We ran LC-ωPBE-D3(BJ)/SMD//B3LYP-D4 on H2SO4-mediated Si–N bond cleavage in the Si(NH2)2F-NHSiH3 cluster model of SiN_x in water (explicit solvation by 3 extra waters, 1 molar etchant in preassociated form, associative channel) (remark: this method missed its lab check) and found that its Gibbs energy of the fourth intermediate relative to the separated reactants (adduct, 25 °C) is -76.1 kJ/mol, its Gibbs energy of the fifth intermediate relative to the separated reactants (adduct, 25 °C) is -90.4 kJ/mol, its Gibbs energy of the sixth transition state relative to the separated reactants (3 H transfers, 25 °C) is -67.8 kJ/mol, its Gibbs energy of the sixth intermediate relative to the separated reactants (adduct, 25 °C) is -126.6 kJ/mol, its Gibbs energy of the seventh transition state relative to the separated reactants (Si-N breaks, 25 °C) is -84.1 kJ/mol and its Gibbs energy of the product complex relative to the separated reactants (25 °C) is -103.9 kJ/mol.